Simulation summary

| Compound | Space group | Functional | Result |
|---|---|---|---|
| AuCu15Pt4 | #123 | r2SCAN meta-GGA | ε_1 at 633 nm -12; imaginary part of the dielectric function at 633 nm 18 |
| Sn2Ir2Ba2N | #12 | r2SCAN meta-GGA | stiffness coefficient c44 26.7 GPa; stiffness coefficient c55 25.4 GPa; stiffness coefficient c66 27.4 GPa; stiffness coefficient c15 -6.9 GPa; stiffness coefficient c25 4.9 GPa; stiffness coefficient c35 1.7 GPa |
| ordered In0.5Ga0.5F2 | #63 | r2SCAN meta-GGA | energy above hull (E_hull) 29 meV/atom; cohesive energy per atom 3.99 eV/atom; crystallographic density D_x 4.57 g/cc |
| Y3Ga9Al2 | Immm | r2SCAN meta-GGA | ħω_p 4.35 eV; RMS Fermi velocity 7.39 ×10⁵ m/s; interconnect figure of merit ρλ 20.7 ×10⁻¹⁶ Ω m²; smallest principal plasma frequency 3.58 eV; maximum Drude plasma frequency 5.00 eV; product of resistivity and electron mean free path along the most favourable axis 16.6 ×10⁻¹⁶ Ω m² |